Calculated properties

Within PET-OMAD-S (machine-learned potential), the (0001) surface of MoGaSi (space group P3212) (8.8 Å film) is found to have a surface energy of 2.2 J/m2. Within MACE-MPA-0 (machine-learned potential), a (110)-oriented surface of Al₂CoIr (space group P4/mmm) (4.1 Å film) is found to have a surface energy of 2.1 J/m2. Within PW91, a (010)-oriented surface of ZnCd₂S₂Se (space group Imm2) (8.3 Å film) (remark: doubtful: it includes the strain energy of another functional's geometry) is found to have a surface energy of 0.4 J/m2. A (010)-oriented surface of AlGa₅P₆ (space group Cm) (5.8 Å film) was studied in DFT-PBEsol, where its surface energy equals 0.9 J/m2. A (100)-oriented surface of ScInO₃ (space group C2/m) (11.6 Å film) was studied in SevenNet-0 (machine-learned potential), where its surface energy equals 0.8 J/m2. Within DFT-PBEsol, a (110)-oriented surface of Th₃B₂C₃ (space group P2/m) (10.4 Å film) is found to have a surface energy of 1.2 J/m2. Within PET-OMat-S (machine-learned potential), a (112̄0)-oriented surface of MgGaInO₄ (space group R3m) (6.7 Å film) is found to have a surface energy of 1.1 J/m2. Within DFT (LDA), a (112̄0)-oriented surface of Al₃Ir (space group P6₃/mmc) (10.7 Å film) is found to have a surface energy of 1.6 J/m2. The (110) surface of fluorite-type PtAl2 (space group Fm-3m) (12.6 Å film) was studied in rSCAN (remark: doubtful: it includes the strain energy of another functional's geometry), where its surface energy equals 1.4 J/m2. Within vdW-DF-cx, a (101̄0)-oriented surface of MgZn2-type CrBe₂ (3.6 Å film) (remark: doubtful: it includes the strain energy of another functional's geometry) is found to have a surface energy of 3.9 J/m2. A (110)-oriented surface of B2 AlFe (6.2 Å film) was studied in DFT-r2SCAN (remark: doubtful: it includes the strain energy of another functional's geometry), where its surface energy equals 1.7 J/m2. A (112̄0)-oriented surface of AlScN₂ (space group P3m1) (5.0 Å film) was studied in PET-OMAD-S (machine-learned potential), where its surface energy equals 1.7 J/m2.